First-principles data

O-deficient site (V_O) with added H close to the a-HfO₂/a-In₂O₃ interface, 0.0 Å into the a-HfO₂ from interface 1 by TASK (remark: one site in one model; the glass itself may hold the carrier; the passivant doesn't stay bonded at the defect; includes a wider rearrangement of the stack; its depth differs with its charge; the same calculation in HSE06 missed its lab check) → transition level above valence band of amorphous In2O3 (+3/+1) 2.01 eV